bare Mo(110), reaction Hacac → acac* + H* (by O-H scission; Hacac = acetylacetone (enol)), 1.12 nm² cell, gas at 10 Pa by transition-state theory on rev-vdW-DF2//r²SCAN+rVV10 (remark: this method missed its lab check on sticking probabilities; with estimated vibrations) => log10[k(250 °C)/s⁻¹] for the adsorbed precursor state reacting 8.1
a-Al2O3 (7.2 OH/nm²), reaction MoCl5 → MoCl4* + Cl* at a full inhibitor layer of phenol (bound by phenol + OH* → C6H5O* + H2O; 3.6 per nm²), less one molecule per cell,, 1.11 nm² periodic slab, gas held at 10 Pa by transition-state theory on HSE06-D3(BJ)//r²SCAN+rVV10 (remark: not checked against measurements; from a constrained structure, not a true saddle; one patch of a glass that a learned potential made; the slab has a lower form; with estimated vibrations) => log10[k(400 °C)/s⁻¹] for the adsorbed precursor state reacting 0.0
a-HfO2 (6.7 OH/nm²), reaction MoO2Cl2 → MoO2Cl* + Cl* at a full inhibitor layer of acetylacetone (enol) (bound by Hacac + OH* → C5H7O2* + H2O; 3.3 per nm²), less one molecule per cell,, 1.19 nm² periodic slab, gas held at 10 Pa by transition-state theory on HSE06-D3(BJ)//r²SCAN+rVV10 (remark: not checked against measurements; from a constrained structure, not a true saddle; one patch of a glass that a learned potential made; the top may be a constrained point on the way into the layer; with estimated vibrations) => log10[k(400 °C)/s⁻¹] for the adsorbed precursor state reacting 2.3
bare TiN(100), reaction [C6H13S]* + Ru(EtCp)2 → EtCp* + [C6H13S]Ru(EtCp) (Ru(EtCp)2 = bis(ethylcyclopentadienyl)ruthenium) at a full inhibitor layer of hexanethiol (bound by HexSH → C6H13S* + ½ H2; 5.6 per nm²), 1.78 nm² cell, gas at 10 Pa by transition-state theory on optB88-vdW//r²SCAN+rVV10 (remark: not checked against measurements; a surface atom is drawn up, over an unknown barrier; from a constrained structure, not a true saddle; its electronic state is in doubt; with estimated vibrations) => log10[k(250 °C)/s⁻¹] for the adsorbed precursor state reacting -88.9
bare copper(111), reaction Hf(NEtMe)4 → Hf(NEtMe)3* + NEtMe* (Hf(NEtMe)4 = tetrakis(ethylmethylamido)hafnium) at a full inhibitor layer of butanethiol (bound by BuSH → C4H9S* + ½ H2; 6.1 per nm²), 1.48 nm² periodic slab, gas held at 10 Pa by transition-state theory on optB88-vdW//r²SCAN+rVV10 (remark: not checked against measurements; a higher saddle may lie on the way; a surface atom is drawn up, over an unknown barrier; from a constrained structure, not a true saddle; includes a rearrangement of the surface; the top may be a constrained point on the way into the layer; with estimated vibrations) => log10[k(250 °C)/s⁻¹] for the adsorbed precursor state reacting -9.6
a-Si2N2O (NH2: 1.7 nm⁻², OH: 3.4 nm⁻², NH: 3.4 nm⁻²), reaction N-H* + SiH3Me → N-SiH2Me* + H2 (SiH3Me = methylsilane), 1.18 nm² periodic slab, gas held at 10 Pa by transition-state theory on ωB97M-V//r²SCAN+rVV10 (remark: r2SCAN+rVV10 missed its lab check on sticking probabilities; its edge-sharing tetrahedra may be unusually reactive; one patch of a glass that a learned potential made; the slab has a lower form; with estimated vibrations) => log10[k(250 °C)/s⁻¹] for the adsorbed precursor state reacting -4.1
methyl-functionalized amorphous SiO2 (model of SiOCH) with 2.8 Si-CH3/nm² and 1.4 OH/nm², reaction triazole → C2H2N3* + H* (by N-H scission, opening one of the surface's Si-O bonds; triazole = 1,2,4-triazole), 1.45 nm² periodic slab, gas held at 10 Pa by transition-state theory on rev-vdW-DF2//r²SCAN+rVV10 (remark: this method missed its lab check on sticking probabilities; one patch of a glass that a learned potential made; the slab may have a lower form; with estimated vibrations) => log10[k(250 °C)/s⁻¹] for the adsorbed precursor state reacting -7.8
bare tungsten(110), reaction [I]* + Hf(NMe2)4 → NMe2* + [I]Hf(NMe2)3 (Hf(NMe2)4 = tetrakis(dimethylamido)hafnium) at a full inhibitor layer of iodoethane (bound by EtI → C2H4* + I* + ½ H2; 2.7 per nm²), 1.48 nm² periodic slab, gas held at 10 Pa by transition-state theory on rev-vdW-DF2//r²SCAN+rVV10 (remark: not checked against measurements; an unconfirmed saddle; with estimated vibrations) => log10[k(250 °C)/s⁻¹] for the adsorbed precursor state reacting -6.6
a-Si3N4 with an areal density of 4.3 per nm² for NH2 and 4.3 per nm² for NH, reaction Mo(CO)6 → MoC6O6(NH2)* (in which the surface's Si-N bond parts, with what it took from the surface in brackets) at a full inhibitor layer of butanoic acid (bound by nPrCOOH + NH2* → C4H7O2* + NH3; 4.3 per nm²), less one molecule per cell,, 1.16 nm² periodic slab, gas held at 10 Pa by transition-state theory on optB88-vdW//r²SCAN+rVV10 (remark: not checked against measurements; its edge-sharing tetrahedra may be unusually reactive; one patch of a glass that a learned potential made; the slab has a lower form; with estimated vibrations) => log10[k(250 °C)/s⁻¹] for the adsorbed precursor state reacting -5.6
bare ruthenium(0001), reaction Ru(tmm)(CO)3 → C7H5O3Ru* + H* (by C-H scission; Ru(tmm)(CO)3 = tricarbonyl(trimethylenemethane)ruthenium) at a full inhibitor layer of hexanethiol (bound by HexSH → C6H13S* + ½ H2; 5.7 per nm²), 1.57 nm² periodic slab, gas held at 10 Pa by transition-state theory on optB88-vdW//r²SCAN+rVV10 (remark: not checked against measurements; from a constrained structure, not a true saddle; the inhibitors move aside, over an unknown barrier; with estimated vibrations) => log10[k(250 °C)/s⁻¹] for the adsorbed precursor state reacting -31.1
hydroxylated m-ZrO2(-111), bridging OH coverage 4.5 nm⁻², reaction O-H* + MoO2Cl2 → O-MoO2Cl* + HCl at a full inhibitor layer of (dimethylamino)trimethylsilane (bound by SiMe3(NMe2) + H* → SiC3H9* + C2H7N; 3.0 per nm²), less one molecule per cell,, 1.33 nm² periodic slab, gas held at 10 Pa by transition-state theory on rev-vdW-DF2//r²SCAN+rVV10 (remark: not checked against measurements; from a constrained structure, not a true saddle; the products lie above the transition state; with estimated vibrations) => log10[k(400 °C)/s⁻¹] for the adsorbed precursor state reacting 12.6, log10 of the reaction probability at 400 °C 0.0
a-Ta2O5 (4.7 OH/nm²), reaction O-H* + Ru(PhEt)(Et-chd) → O-Ru(Et-chd)(PhEt·H)* (Ru(PhEt)(Et-chd) = (1-ethyl-1,4-cyclohexadiene)(ethylbenzene)ruthenium), 1.27 nm² periodic slab, gas held at 10 Pa by transition-state theory on optB88-vdW//r²SCAN+rVV10 (remark: r2SCAN+rVV10 missed its lab check on sticking probabilities; a lower path may exist; one patch of a glass that a learned potential made; the slab has a lower form; with estimated vibrations) => log10[k(250 °C)/s⁻¹] for the adsorbed precursor state reacting 2.9